Calculated properties

[ωB97M-V//ωB97X-D3(BJ)] gaseous Ga(NCO)2, name: bis(isocyanato)gallium (remark: not checked against measurements): IE_v = 9.13 eV, adiabatic IP = 7.99 eV, EA_vert = 2.48 eV, electron affinity E(optimized neutral) − E(optimized anion) = 3.23 eV, vertical detachment energy (VDE) of the anion = 3.90 eV
[ωB97M-V//ωB97X-D3(BJ)] gaseous SbHBr, name: bromohydridoantimony (remark: not checked against measurements): IE_v = 8.41 eV, adiabatic IP = 8.35 eV, EA_vert = 1.57 eV, electron affinity E(optimized neutral) − E(optimized anion) = 1.71 eV, vertical detachment energy (VDE) of the anion = 1.76 eV
[CCSD(T)//ωB97X-D3(BJ)] gaseous In(vinyl)2, name: divinylindium (remark: not checked against measurements): IE_v = 6.99 eV, adiabatic IP = 5.98 eV, EA_vert = 1.08 eV, electron affinity E(optimized neutral) − E(optimized anion) = 1.64 eV, vertical detachment energy (VDE) of the anion = 1.94 eV
[r2SCAN-D4//ωB97X-D3(BJ)] gaseous IrF3(NH2), name: amidotrifluoroiridium (remark: not checked against measurements): IE_v = 10.07 eV, EA_vert = 2.60 eV, electron affinity E(optimized neutral) − E(optimized anion) = 2.92 eV, vertical detachment energy (VDE) of the anion = 3.16 eV
[B2GP-PLYP-D3(BJ)//ωB97X-D3(BJ)] gaseous SiMeCl3, name: trichloro(methyl)silane (remark: not checked against measurements): IE_v = 11.48 eV, adiabatic IP = 10.70 eV, vertical detachment energy (VDE) of the anion = 2.45 eV
[B2GP-PLYP-D3(BJ)//ωB97X-D3(BJ)] gaseous TiMeCl3, name: trichloro(methyl)titanium (remark: not checked against measurements): IE_v = 10.64 eV, adiabatic IP = 9.74 eV, EA_vert = 1.57 eV, electron affinity E(optimized neutral) − E(optimized anion) = 2.12 eV, vertical detachment energy (VDE) of the anion = 2.53 eV
[CCSD(T)//ωB97X-D3(BJ)] gaseous GaH(OEt), name: ethoxohydridogallium (remark: not checked against measurements): IE_v = 7.93 eV, adiabatic IP = 6.89 eV, EA_vert = 1.09 eV, electron affinity E(optimized neutral) − E(optimized anion) = 1.58 eV, vertical detachment energy (VDE) of the anion = 2.00 eV
[ωB97M-V//ωB97X-D3(BJ)] gaseous SnH3(vinyl), name: trihydrido(vinyl)tin (remark: not checked against measurements): IE_v = 10.12 eV, adiabatic IP (cation undergoes rearrangement) = 7.72 eV